First-principles data

Crystal; Case; Method; Remark; Segregation energy from its most stable site in bulk Ir (negative if bound) (most stable site) [eV]
Mn at the Σ5 (210)[001] symmetric tilt grain boundary in fcc Ir; 1.21 solute atoms per nm²; r2SCAN; "this method missed its lab check; the functionals disagree on the sign"; -0.11